r²SCAN on r²SCAN+rVV10 geometries gives a surface Ru atom (bonded to 9 Ru, and to C of the adsorbate; 0.1 Å above the adsorbate-free surface's top heavy atom; one of 2 alike) beside reacted GaEt3 (split into C2H5Ga (on Ru) and 2 × C2H5 (on Ru)) on adsorbate-free Ru(0001) (0.99 nm⁻² coverage) (remark: other products may be lower) a Bader atomic charge q(Ru) in the electronic ground state of 0.11 e and a QTAIM charge of Ru in the presence of the core hole, including the hole's charge of -0.20 e.
r²SCAN on r²SCAN+rVV10 geometries gives a surface Ru atom (bonded to 6 Al and 4 Ru, and to Cl of the adsorbate; 0.1 Å above the adsorbate-free surface's top heavy atom) beside intact adsorbed SiH3Cl on pristine RuAl (110) facet (1.00 nm⁻² coverage) (remark: at best metastable, as a reacted form is lower) a Bader atomic charge q(Ru) in the electronic ground state of -1.61 e and a QTAIM charge of Ru in the presence of the core hole, including the hole's charge of -1.45 e.